Within DFT (r2SCAN), neutral antisite Ni on the Zn sublattice (Ni(Zn)) (next to 5 Cu and 3 Ni) in NiCu2Zn3 (space group P-3m1) (36-atom cell) is found to have a near-Fermi-level density of states (DOS, window half-width ≈ 0.4 eV) of 0.370 states/eV per atom.
Within hybrid DFT (HSE06), neutral interstitial Te (Te(i)) in Cd3Se2Te (space group I-4m2) (30-atom cell, from the pure elements) is found to have a formation energy E_f of 1.75 eV.
Within hybrid DFT (HSE06), CoSb2-type RhP2 is found to have a calculated maximum bandgap in the neighbourhood of the Fermi energy of 0.924 eV and a calculated energy of the lowest unoccupied state relative to the highest occupied state of 0.924 eV. Experimentally, it has an optical gap of 1.0 eV (powder, 298 K, approximate, diffuse reflectance).
Within mBEEF, RhSb3S8 (space group R-3m) is found to have a near-Fermi-level density of states (DOS, window half-width ≈ 0.4 eV) of 0.407 states/eV per atom.
fluorite-type AmO2 was studied in mBEEF (remark: doubtful), where its near-Fermi-level density of states (DOS, window half-width ≈ 0.4 eV) equals 0.826 states/eV per atom and its spin polarisation in the vicinity of the Fermi level equals 100 %.
Within PBE0, CsTiTeSe (space group Cc) is found to have a V/N of 40.2 Å3/atom.
SnPb2TeO4Br2 (space group Amm2) was studied in DFT (r2SCAN), where its CBM effective mass equals 0.34 m₀.
Within DFT (r2SCAN), Al-site In (In(Al)) (next to 8 Al and 4 Nb) in Ti2NbAl5 (space group I4/mmm) (1 in 25) is found to have a lattice parameter a of 3.955 angstrom, a unit cell dimension c of 16.41 angstrom, an average distance from the dopant site to its 12 nearest neighbors of 2.900 angstrom and a relative change in volume per atom of 1.140 %.